Calculated properties

low-density amorphous structure of InGaZnO4 at 4.75 grams per cubic centimetre, O atom (bonded to 2 In and 1 Ga; 3.69 Å from the defect) at an O vacancy holding one H (charge +1; as H on metal; the missing O was bonded to 3 In; nearest metals In at 1.9 Å, In at 2.1 Å, In at 2.1 Å, Zn at 3.2 Å and Zn at 3.4 Å) by r2SCAN meta-GGA (remark: such values missed their lab check; a learned potential made the glass) -> C_Q(¹⁷O) -4.07 MHz, EFG asymmetry parameter η 0.58